Simulation summary

CdSbI [P2_1/m, monoclinic], 2D sheet, 2L | r2SCAN+D3(BJ) | E_vac − E_VBM 5.23 eV
CuGeO3 [C2/m, monoclinic], 2D sheet, 2L | HSE06+D3 (remark: not the ground state) | E_vac − E_VBM 8.19 eV
(010) La2NiTiO6 surface [P2_1/c, monoclinic], thickness t = 5.5 Å | r2SCAN+rVV10 | E_vac − E_VBM 4.90 eV
SrH2S2 [P-3m1, trigonal], 2D sheet, 2L | r2SCAN+D3(BJ) | E_vac − E_VBM 5.46 eV
Ga6Te4SeS, 2D sheet | DFT (LDA) (remark: doubtful) | E_vac − E_VBM 5.45 eV
(001) BiAlO3 surface [Pcca, orthorhombic], thickness t = 9.8 Å | DFT (LDA) | E_vac − E_VBM 5.56 eV
ReSeTe, sheet | hybrid DFT (HSE06) | E_vac − E_VBM 5.31 eV
(010) LaAlO3 surface [C2/c, monoclinic], thickness t = 9.8 Å | hybrid DFT (HSE06) | E_vac − E_VBM 6.22 eV
(110) Cs2RbAsF6 surface [Fm-3m, cubic], thickness t = 10.0 Å | optB88-vdW | E_vac − E_VBM 5.35 eV
(100) CdHg2S3 surface [Imm2, orthorhombic], thickness t = 10.4 Å | hybrid DFT (HSE06) | E_vac − E_VBM 6.21 eV
(110) NaTl2AlF6 surface [Fm-3m, cubic], thickness t = 5.9 Å | hybrid DFT (HSE06) | E_vac − E_VBM 7.70 eV
SnTiO3, 2D sheet | hybrid DFT (HSE06) | E_vac − E_VBM 6.05 eV
LaAt3 [Cmcm, orthorhombic], 2D sheet, 2L | GAM | E_vac − E_VBM 5.27 eV
(100) HfWS4 surface [P2_1, monoclinic], thickness t = 11.3 Å | DFT (r2SCAN) | E_vac − E_VBM 4.99 eV
Bi2Ti2O7 [C2/m], (110) surface, 16.7 Å film | vdW-DF3-opt2 | E_vac − E_VBM 6.36 eV
(110) Cd2ZnSSe2 surface [Cmc2_1, orthorhombic], thickness t = 6.2 Å | HISS | E_vac − E_VBM 6.39 eV
Ge2O3, S substituting for O in a sheet, 1 in 18 | hybrid DFT (HSE06) (remark: doubtful) | E_vac − E_VBM 6.51 eV
(100) AgCu2PSe4 surface [I-42m, tetragonal], thickness t = 8.6 Å | N12-SX | E_vac − E_VBM 5.64 eV
Ga6Te2Se3S [Cm, monoclinic], 2D sheet, thickness 1 layer | rev-vdW-DF2 (remark: doubtful) | E_vac − E_VBM 5.70 eV
(001) Ca3TaN3 surface [Cmcm, orthorhombic], thickness t = 10.2 Å | DFT (PBEsol) | E_vac − E_VBM 3.20 eV
HfSn4S9Se [Cm, monoclinic], 2D sheet, thickness 1 layer | SG4 | E_vac − E_VBM 6.07 eV
(010) GaAl4P4As surface [Cm, monoclinic], thickness t = 7.8 Å | TASK | E_vac − E_VBM 5.97 eV
UO2F2 [R-3m, rhombohedral], 2D sheet, 2L | rVV10 | E_vac − E_VBM 9.05 eV
(10-10) Cd5ZnSe6 surface [P31m, trigonal], thickness t = 12.8 Å | EV93 | E_vac − E_VBM 5.45 eV